First-principles data

The band of the Ru-C stretch of CH bonded to two C and Ru (mixed with the skeletal bend at CH bonded to two C and Ru; one mode per cell) at the reacting site after the step Ru(chd)(CO)3 → Ru(chd)(CO)2* + CO (chd = 1,3-cyclohexadiene) on α-cristobalite SiO2(101) surface with 4.9 single silanol groups per nm² (1.6 nm² cell) was studied in r2SCAN+rVV10 (remark: such values missed their lab check in r2SCAN+rVV10; the product may have lower forms; less sure, as it couples to atoms that were held), where its harm. freq. equals 438 cm⁻¹ and its harmonic wavenumber after deuteration (H → D) equals 404 cm⁻¹.